According to r2SCAN, orthorhombic VZnCaO4 [Imma, orthorhombic] (remark: doubtful: the cell and its end members may not have kept one structure) has a Ca2VO4–Zn2VO4 mixing energy (Fd-3m endmembers as reference) of 7.212 meV/atom.